Computed values

Q: What does WC give for PtAgPb (#74)?
A: The electronic DOS in a window of about ±0.4 eV centered on the Fermi energy is 0.572 states/eV per atom.

Task: estimate the PBE result for a neutral missing As atom (v_As) (site 2 of 2) in titanium arsenide (#194) (32-atom cell).
Answer: electronic DOS in a window of about ±0.4 eV centered on the Fermi energy 0.636 states/eV per atom

Task: estimate the r2SCAN result for In substituting for Mo (In_Mo) in MoVS₂Te₂ (#187) (1 in 4).
Answer: electronic DOS in a window of about ±0.4 eV centered on the Fermi energy 0.413 states/eV per atom, spin polarization ratio near the Fermi energy -18.18 %, net spin magnetic moment per cell 4.827 Bohr magnetons and largest atomic spin magnetic moment 1.227 Bohr magnetons

Task: estimate the PBEsol result for Ag substituting for In in In (Im-3m) (1 in 32) (remark: doubtful).
Answer: electronic DOS in a window of about ±0.4 eV centered on the Fermi energy 0.472 states/eV per atom

Q: What does rev-vdW-DF2 give for B2 ruthenium aluminide?
A: The electronic DOS in a window of about ±0.4 eV centered on the Fermi energy is 0.732 states/eV per atom.

Task: estimate the PBE result for Nb substituting for W (Nb_W) in Ta₂WMoN₄ (#187) (1 in 4).
Answer: electronic DOS in a window of about ±0.4 eV centered on the Fermi energy 0.315 states/eV per atom

Q: What does r2SCAN+rVV10 give for AuCdSn₂ (#164)?
A: The electronic DOS in a window of about ±0.4 eV centered on the Fermi energy is 0.346 states/eV per atom.

Task: estimate the LDA result for As substituting for C (site 3 of 4) in Si5C4Ge (Cm) (1 in 12).
Answer: electronic DOS in a window of about ±0.4 eV centered on the Fermi energy 0.136 states/eV per atom

Q: What does r2SCAN give for a neutral Ti-on-W antisite in WTiC2 (P-6m2) (32-atom cell)?
A: The electronic DOS in a window of about ±0.4 eV centered on the Fermi energy is 0.346 states/eV per atom.

Task: estimate the LDA result for C substituting for N (C_N) (next to 6 Nb) in Nb₃VN₄ (#187) (25% C).
Answer: electronic DOS in a window of about ±0.4 eV centered on the Fermi energy 0.376 states/eV per atom

Q: What does PBEsol give for a neutral missing N atom (v_N) in In₂NS (#166) (28-atom cell)?
A: The electronic DOS in a window of about ±0.4 eV centered on the Fermi energy is 0.227 states/eV per atom.

Q: What does LDA give for I substituting for Te (I_Te) (next to 3 W) in TaWSe₂Te₂ (#156) (25% I)?
A: The electronic DOS in a window of about ±0.4 eV centered on the Fermi energy is 0.631 states/eV per atom.